Computed values

DFT (r2SCAN) predicts that an In atom (neighbours O at 2.06, 2.19, 2.27 and 2.30 Å; nearest metal In at 3.19 Å; 2.27 Å from the defect) with the most spin in its sphere at an O vacancy (charge +1; the missing O was bonded to 1 In, 1 Ga and 1 Zn; nearest metals In at 2.3 Å, Zn at 2.3 Å, Ga at 2.6 Å, Zn at 3.2 Å and Zn at 3.4 Å) in underdense amorphous InGaZnO4 of density 5.53 g/cm³ (remark: a learned potential made the glass; it may ionize in a larger cell) has a net s spin on the atom (in its PAW sphere) of 0.165 electrons, a net p spin on the atom (in its PAW sphere) of 0.080 electrons and a net d spin on the atom (in its PAW sphere) of -0.005 electrons.